Calculations on Ru on the Ga site (Ru$_\text{Ga}$) in GaP (charge +1) with r2SCAN yield a ruthenium–phosphorus distance for the 4 closest phosphorus neighbors of 2.27 Å and a Ru–P stretching force constant for the 4 nearest P neighbors of 10.0 eV/Å².